DFT results

Q: What does LAK ΔSCF on r2SCAN geometries give for a Zn atom (with a share of the trapped electrons; neighbours O at 1.99, 2.15 and 2.15 Å; nearest metal Zn at 2.42 Å; 1.63 Å from the defect) at an O vacancy (charge 0; the missing O was bonded to 1 Ga and 2 Zn; nearest metals Zn at 1.6 Å, Zn at 1.6 Å, Ga at 2.4 Å, Zn at 2.7 Å and Zn at 2.8 Å) in non-crystalline Ga-Zn oxide of metal composition Ga:Zn = 1:5 (remark: not checked against measurements; a learned potential made the glass)?
A: The core-level Zn 2p binding-energy shift (relative to its element's mean in the defect-free film) is -0.16 eV.

Task: estimate the r2SCAN ΔSCF result for a Zn atom (with a share of the trapped electrons; neighbours O at 2.00, 2.02 and 2.03 Å; nearest metal In at 2.58 Å; 2.36 Å from the defect) at interstitial H (charge -1; as a hydroxyl; nearest metals Zn at 2.4 Å, Ga at 2.4 Å, Zn at 2.4 Å, Zn at 2.7 Å and Ga at 3.1 Å) in amorphous oxide with a metal composition of In:Ga:Zn = 2:1:3 (remark: not checked against measurements; a learned potential made the glass; it may ionize in a larger cell; metals trap two of the electrons, and in HSE06 such forms are almost never as stable as charge +1; without the cell's charged background, about 0.2 eV higher per unit of positive charge).
Answer: core-level Zn 2p binding-energy shift (relative to its element's mean in the defect-free film) -0.24 eV

Task: estimate the LAK ΔSCF on r2SCAN geometries result for a Zn atom (neighbours O at 1.86, 1.94, 2.05 and 2.12 Å; nearest metal Zn at 2.71 Å; 2.72 Å from the defect) at an O vacancy (charge +2; the missing O was bonded to 2 In, 1 Ga and 1 Zn; nearest metals In at 2.1 Å, Ga at 2.4 Å, In at 2.7 Å, Zn at 2.7 Å and In at 3.5 Å) in amorphous oxide with a metal composition of In:Ga:Zn = 2:1:1 (remark: not checked against measurements; a learned potential made the glass; without the cell's charged background, about 0.2 eV higher per unit of positive charge).
Answer: core-level Zn 2p binding-energy shift (relative to its element's mean in the defect-free film) -0.12 eV

Q: What does LAK ΔSCF on r2SCAN geometries give for a Zn atom (neighbours O at 1.92, 2.01 and 2.02 Å; H at 1.74 Å; nearest metal Zn at 2.60 Å; 1.74 Å from the defect) at an O vacancy holding one H (charge -1; as H on metal; the missing O was bonded to 1 Ga and 3 Zn; nearest metals Zn at 1.3 Å, Ga at 1.7 Å, Zn at 2.0 Å, Zn at 2.1 Å and Zn at 3.2 Å) in non-crystalline Ga-Zn oxide of metal composition Ga:Zn = 1:2 (remark: not checked against measurements; a learned potential made the glass; it may ionize in a larger cell; metals trap two of the electrons, and in HSE06 such forms are almost never as stable as charge +1; without the cell's charged background, about 0.2 eV higher per unit of positive charge)?
A: The core-level Zn 2p binding-energy shift (relative to its element's mean in the defect-free film) is -0.21 eV.

Q: What does LAK ΔSCF on r2SCAN geometries give for a Zn atom (neighbours O at 1.91, 1.95 and 2.04 Å; H at 1.60 Å; nearest metal In at 2.86 Å; 1.6 Å from the defect) at an O vacancy holding one H (charge -1; as H on metal; the missing O was bonded to 3 In and 1 Zn; nearest metals Zn at 1.7 Å, In at 1.9 Å, In at 2.7 Å, Zn at 3.1 Å and In at 3.2 Å) in amorphous oxide with a metal composition of In:Ga:Zn = 5:1:6 (remark: not checked against measurements; a learned potential made the glass; metals trap two of the electrons, and in HSE06 such forms are almost never as stable as charge +1; without the cell's charged background, about 0.2 eV higher per unit of positive charge)?
A: The core-level Zn 2p binding-energy shift (relative to its element's mean in the defect-free film) is 0.42 eV.

Task: estimate the LAK ΔSCF on r2SCAN geometries result for a Zn atom (with a share of the trapped electrons; neighbours O at 1.92, 1.99 and 2.04 Å; nearest metal Zn at 2.47 Å; 1.81 Å from the defect) at an O vacancy with one H 2.7 Å away (charge -1; as H on metal; the missing O was bonded to 1 In and 2 Zn; the metals nearest to the vacant site are Zn at 1.2 Å, Zn at 1.8 Å, In at 2.3 Å, Ga at 2.9 Å and Ga at 2.9 Å) in amorphous InGaZnO₄ (remark: not checked against measurements; a learned potential made the glass; metals trap two of the electrons, and in HSE06 such forms are almost never as stable as charge +1; without the cell's charged background, about 0.2 eV higher per unit of positive charge).
Answer: core-level Zn 2p binding-energy shift (relative to its element's mean in the defect-free film) -0.43 eV

Task: estimate the r2SCAN ΔSCF result for a Zn atom (neighbours O at 1.92, 1.94 and 2.03 Å; H at 1.77 Å; nearest metal Zn at 2.73 Å; 1.77 Å from the defect) at an O vacancy holding one H (charge +1; as H on metal; the missing O was bonded to 1 In and 3 Zn; nearest metals Zn at 2.0 Å, In at 2.2 Å, Zn at 2.3 Å, In at 3.0 Å and Zn at 3.1 Å) in amorphous In-Zn oxide (In:Zn = 1:1) (remark: not checked against measurements; a learned potential made the glass; includes a lasting rearrangement of the glass; without the cell's charged background, about 0.2 eV higher per unit of positive charge).
Answer: core-level Zn 2p binding-energy shift (relative to its element's mean in the defect-free film) 0.24 eV

Q: What does LAK ΔSCF on r2SCAN geometries give for a Zn atom (neighbours O at 1.94, 1.97, 2.08 and 2.22 Å; H at 1.75 Å; nearest metal Zn at 2.81 Å; 1.75 Å from the defect) at interstitial H (charge -1; as H on metal; nearest metals Zn at 1.8 Å, In at 2.0 Å, In at 2.1 Å, Zn at 2.9 Å and Zn at 2.9 Å) in non-crystalline In-Zn oxide of metal composition In:Zn = 1:2 (remark: not checked against measurements; a learned potential made the glass; usually not the lowest form at this charge; includes a lasting rearrangement of the glass; without the cell's charged background, about 0.2 eV higher per unit of positive charge)?
A: The core-level Zn 2p binding-energy shift (relative to its element's mean in the defect-free film) is 0.00 eV.